Computed values

DD-RSH-CAM run on ordered Hf₀.₅Zr₀.₅O₂ in Cmmm, point defect Bi_Hf (remark: this method missed its lab check) finished: highest stable charge = 1 e, lowest stable charge = -1 e
r2SCAN with HSE06 band edges run on anatase TiO₂, point defect F_O (remark: a further charge may be stable; this method missed its lab check) finished: highest stable charge = 1 e, lowest stable charge = 0.00 e